Within r²SCAN on HSE06 geometries, an As atom occupying an O lattice site in baddeleyite-type hafnium(IV) oxide (charge 0, spin 1/2, on the O site with 3 Hf at a mean 2.08 Å, about C1 symmetry, nucleus: O with 4 Hf at 2.16 to 2.24 Å, 2.79 Å from the atom with the most spin) (remark: this charge is never the stable one) is found to have a ¹⁷O NQCC of -0.52 MHz and a site spin magnetisation (Voronoi-cell integration) of 0.078 electrons.
The complex formed by a Si antisite on the Hf site and a F atom occupying an O lattice site in hafnon (hafnium(IV) silicate) (charge -1, C1 symmetry, local vibrational mode: the only one, mainly a stretch of Si-F, in a phonon gap) was studied in r2SCAN (remark: its lab check passed, but had no case like this), where its ²⁸Si→³⁰Si isotope shift of the harmonic frequency for one Si atom 1.61 Å from the defect's F equals -9.9 cm^-1.
Within PBE0-D3(BJ) on r²SCAN+rVV10 geometries, one HF molecule in a-SiO<sub>2</sub> (1 OH per 6 Si, Si<sub>36</sub>O<sub>75</sub>H<sub>6</sub> supercell) (min.-energy site, 1 cell, d(center–nearest atom) = 1.65 Å in pristine glass, min. contact d(H···O) = 1.55 Å) (remark: not checked against measurements; the glass is a bond-switching model) is found to have a solution energy E<sub>sol</sub> (gas-phase reference, negative = bound) of -0.61 eV.
ZrO<sub>2</sub> in the tetragonal P42/nmc structure with Gd replacing 12.5% of the cations, charge-balanced by vacancies on 3.12% of the O sites (cell and ions relaxed to zero stress, single Zr<sub>28</sub>Gd<sub>4</sub>O<sub>62</sub> SQS cell) was studied in r²SCAN+rVV10, where its ECN of Gd equals 7.8, its average bond length l<sub>av</sub> of Gd equals 2.361 Å, its ECN of Zr equals 6.7, its average bond length l<sub>av</sub> of Zr equals 2.154 Å, its ECN of O equals 3.5 and its average bond length l<sub>av</sub> of O equals 2.173 Å.
Within ωB97M-V/SMD//B3LYP-D4 with 12 explicit outer waters and a learned potential's vibrations, the aqueous conversion of [MoO2(C4H3O6)(OH)(H2O)]²⁻ (octahedral, singlet, ligand bound by 1 alcohol O and 1 carboxyl O, protonated at alcohol O) to [MoO2(C4H3O6)(OH)]²⁻ (octahedral, singlet, ligand bound by 1 alcohol O and 2 carboxyl O, protonated at alcohol O) (balanced by liquid water; ligand, in any protonation state: L-tartrate) (remark: not checked against measurements; unsure by about 10 kJ/mol) is found to have a standard free energy change ΔG° at 25 °C of 2.0 kJ/mol.
An O atom (bonded to 2 In and 1 Ga; 3.79 Å from the defect) at an O vacancy holding one H (charge -1; as H on metal; the missing O was bonded to 4 In; nearest metals In at 1.9 Å, In at 2.0 Å, In at 2.5 Å, In at 2.7 Å and Ga at 3.6 Å) in amorphous InGaZnO4 of low density (5.53 g/cm³) was studied in LAK on r²SCAN geometries (remark: such values missed their lab check; a learned potential made the glass; metals trap two of the electrons, and in HSE06 such forms are almost never as stable as charge +1; includes a lasting rearrangement of the glass), where its ¹⁷O quadrupole coupling constant (C_Q) equals 6.39 MHz.
the second intermediate in the aqueous cleavage of the Si-O bond of Si(OH)F2-OSi(OH)3 (a cluster model of SiO2) by acid hydrolysis with H3O⁺ (3 further explicit waters, etchant at 1 mol/L, associative path; at this point: adduct) was studied in ωB97M-V/SMD//B3LYP-D4, where its WBI of the Si–O bond to the leaving group equals 0.43, its intrinsic atomic orbital partial charge on the central silicon atom equals 2.01 e and its IAO atomic charge on the departing O atom equals -0.88 e.
the second intermediate in the aqueous cleavage of the Si-C bond of Si(OH)3-C≡CH (a cluster model of a low-k film, as made or after a plasma) by HF2⁻ (3 further explicit waters, etchant at 1 mol/L, associative path; at this point: with the bond broken and a new group on the center) was studied in B3LYP-D4/C-PCM, where its r(Si–C_leaving) equals 3.790 Å, its new-bond length d(Si–F) equals 1.618 Å and its angle θ between the newly formed bond and the bond to the leaving group (LG) equals 116 deg.
Within r²SCAN + Boltzmann transport with a constant mean free path, cubic Al1 Au2 Zr3 [Fd-3m] (r²SCAN geometry) (remark: not checked against measurements) is found to have a relative resistivity change in a transverse magnetic field (orbital effect, averaged over three axes, B times mean free path of 100 T nm) of 7.2 %, a relative resistivity change in a transverse magnetic field (orbital effect, averaged over three axes, B times mean free path of 1000 T nm) of 120 %, an orbital Δρ/ρ (B ∥ I, three-axis average, Bℓ = 100 T nm) of 4.4 % and an orbital Δρ/ρ (B ∥ I, three-axis average, Bℓ = 1000 T nm) of 53 %.
Within LAK + Boltzmann transport with a constant mean free path, Cs7O [P-6m2] (r2SCAN structure) (remark: the same calculation in r2SCAN missed its lab check) is found to have a Hall carrier density at 295 K from the absolute value of the average Hall coefficient of 0.437 ×10²² cm⁻³ and a Hall-effect mobility at 295 K per nm of carrier mean free path of 1.95 cm²/Vs.
Si–C bond cleavage by aqueous F⁻ in the low-k organosilicate cluster model Si(OSiH<sub>3</sub>)<sub>3</sub>-CH<sub>3</sub> (3 added explicit waters, c(etchant) = 1 mol/L, along the associative path) was studied in ωB97M-V/C-PCM//B3LYP-D4 (remark: this method missed its lab check; B3LYP-D4 and ωB97M-V disagree, so the saddle may be misplaced), where its Gibbs energy of activation at 25 °C taken as the largest increase from the reactants or any preceding minimum equals 184.1 kJ/mol and its log10 k (Eyring, per bond, k in s⁻¹, 25 °C, 1 M etchant) equals -19.5.
cubic nickel monoaluminide [Pm-3m] (fully relaxed (110)[1-11] shear deformation) was studied in r2SCAN, where its strain perpendicular to the slip plane at a shear strain of 33.9% equals 4.1 %, its strain perpendicular to the slip plane at a shear strain of 35% equals 4.2 %, its strain perpendicular to the slip plane at a shear strain of 36.8% equals 4.5 % and its strain perpendicular to the slip plane at a shear strain of 38.5% equals 4.7 %.
the loss of F⁻ from SiF<sub>2</sub>Cl<sub>2</sub> on gas-phase electron attachment to leave neutral SiFCl<sub>2</sub> was studied in PBE0-D3(BJ)//ωB97X-D3(BJ) (remark: not checked against measurements), where its thermodynamic energy threshold E<sub>thr</sub> at 0 K equals 3.26 eV.
A Si dangling bond (backed by three Si, a model of the Pb1 centre) near the interface of Si(001) surface covered with SiO<sub>2</sub> (0.6 Å into the Si from interface 2, total charge 0, reaction: Si• + H2 → Si-H + H) was studied in r2SCAN (remark: one path at one site in one model; the end is hardly a minimum; the products have a lower arrangement; the same calculation in HSE06 missed its lab check), where its E<sub>a</sub>,rev equals 0.01 eV and its energy change of the reaction (products minus reactants) equals 1.02 eV.
WF6 adsorbed on bare TiN(100) (coverage 0.86 per nm², intact) was studied in vdW-DF2 (remark: the same calculation in r2SCAN+rVV10 missed its lab check), where its energy of adsorption, negative when adsorption is favorable equals -2.93 eV.
Mo(OH)N* dissociation to MoON* and H* on the Mo/N termination of β-Mo<sub>2</sub>N(001) was studied in optB88-vdW//rev-vdW-DF2 (remark: the same calculation in rev-vdW-DF2 missed its lab check), where its activation energy (E<sub>a</sub>) relative to the adsorbed reactant state equals 1.23 eV.